Calculated properties

hafnium platinum antimonide Hf₂Pt₉Sb (space group P4/mmm), Sc incorporated on the Hf sublattice, 1 in 4; HSE06; density of states within about 0.4 eV of the Fermi energy: 0.219 states/eV per atom
calcium gold zinc arsenide Ca₂AuZn₂As₃ (space group P6₃/mmc), P incorporated on the As sublattice (3-fold site), 1 in 18; PBEsol; calculated electronic gap between occupied and empty levels: 0.000 eV
titanium molybdenum carbide TiMoC (space group I4₁md), (110) face, 7.5 Å film; BEEF-vdW; density of states within about 0.2 eV of the Fermi energy: 0.686 states/eV per atom
Au2Ag8InSn (space group P-1); PET-MAD-S 1.6 (machine-learned potential); atomic volume: 18.3 Å3/atom
Ba-Sr-Au-In compound BaSr₂Au₃In₉ (space group Fmm2); HSE06 (remark: doubtful: it includes the strain energy of another functional's geometry); energy relative to the composition-weighted average of BaAuIn₃ and SrAuIn₃ in their I4mm forms: 2.584 meV/atom
Al₃Ga₂InSb₂P₄ (space group P1); PET-OMAD-S+D3(BJ) (machine-learned potential); arithmetic mean of the Voigt and Reuss shear moduli: 34.66 GPa; aggregate Young's modulus Y (VRH): 89.30 GPa; maximum zone-centre phonon frequency ω_max of the modelled cell: 438.9 1/cm; energy relative to the composition-weighted average of InGa₂Al₃Sb₆ and InGa₂Al₃P₆ in their R3 forms: 27.48 meV/atom; Poisson's ratio (Voigt–Reuss–Hill average): 0.288; empirically predicted hardness H_V: 5.233 GPa
TaHf₂Se₄Te₂ (space group P3m1), S incorporated on the Te sublattice (next to 3 Hf), 1 in 8; r2SCAN; density of states within about 0.4 eV of the Fermi energy: 0.294 states/eV per atom
L21 Fe₂MnSi, Pt incorporated on the Fe sublattice, 1 in 16; PBEsol; density of states within about 0.4 eV of the Fermi energy: 0.827 states/eV per atom; spin polarization near E_F: 81.86 %; total spin moment m_s of the cell: 26.01 Bohr magnetons; highest spin moment of any atom: 2.541 Bohr magnetons
LaCeCoNiN (space group Imma); SevenNet-l3i5 (machine-learned potential); polycrystalline transverse sound velocity: 2.000 km s⁻¹; θ_D^el: 255.0 K
W2C (space group P-31m), (11-20) surface, 7.8 Å film; HSEsol; work function: 3.91 eV [experiment: W2C (phase not stated): work function 4.58 eV (thermionic emission)]
PtPd4Ni4 (space group I4/mmm), neutral Ni vacancy, 27-atom cell; r2SCAN; density of states within about 0.4 eV of the Fermi energy: 0.981 states/eV per atom; spin polarization near E_F: -65.68 %; total spin moment m_s of the cell: 15.77 Bohr magnetons; highest spin moment of any atom: 1.116 Bohr magnetons
barium strontium gallium silicide BaSr₂Ga₂Si₂, (010) slab, about 12 Å thick (on the ordered crystal's own axes), with Ca for the outermost Ba; PBEsol; calculated electronic band gap: 0.00 eV
Sr-Mg-Au-Ag compound SrMgAuAg (space group R3m), (112̄0) face, 9.4 Å film; r2SCAN; surface energy σ: 0.77 J/m2
hafnium arsenide HfAs (space group Cmcm); r2SCAN; calculated electronic band gap: 0.00 eV
Hf-Pd-Au compound HfPd₂Au₆, (100) slab, about 12 Å thick (on the ordered crystal's own axes), with Hg for the outermost Au; HSE06; work function: 4.22 eV
Mg-Pt-Al compound Mg₄Pt₅Al (space group P4/mmm); BEEF-vdW; density of states within about 0.4 eV of the Fermi energy: 0.248 states/eV per atom
NiSrK₂N₆O₁₂ (space group Fm3̄); DD-RSH-CAM; calculated largest energy gap near the Fermi level: 6.427 eV; calculated electronic gap between occupied and empty levels: 6.427 eV; highest spin moment of any atom: 1.760 Bohr magnetons
ordered Mg₀.₃₇₅Zn₀.₆₂₅O (space group R3m); r2SCAN; unit-cell edge length a: 3.224 angstrom; lattice parameter c: 62.97 angstrom
MgPd2Ag (space group P4/mmm), Li substituting for Pd, 1 in 16; r2SCAN+rVV10 (remark: doubtful: it includes the strain energy of another functional's geometry); substitutional energy: 0.05 eV
potassium silver titanium selenide K₂Ag₂TiSe₄ (space group C222), neutral Ti-on-Ag antisite defect (site 2 of 2), 36-atom cell; HSE06; calculated electronic gap between occupied and empty levels: 1.749 eV; total spin moment m_s of the cell: 1 Bohr magnetons; highest spin moment of any atom: 0.652 Bohr magnetons
ordered Sn₀.₆Ge₀.₄Se₂ (space group P3̄m1), neutral Ge-on-Se antisite defect (site 1 of 5), 45-atom cell, from the pure elements; LDA (remark: doubtful: it includes the strain energy of another functional's geometry); E_form: 1.35 eV
Sc-Ru-Ga-Sn compound Sc₄Ru₂GaSn (space group R3̄m), neutral missing Sc atom (next to 1 Ga, 4 Ru, 6 Sc and 3 Sn), 32-atom cell; HSE06; density of states within about 0.4 eV of the Fermi energy: 0.432 states/eV per atom
RaCd2P2 (space group I4/mmm), neutral P vacancy, 25-atom cell; LC-ωPBE (remark: doubtful); total spin moment m_s of the cell: 0.250 Bohr magnetons; highest spin moment of any atom: 0.011 Bohr magnetons
Ag2HgSiS2Se2 (space group C2), Te substituting for Se, 1 in 8; PBEsol; substitutional energy: 0.43 eV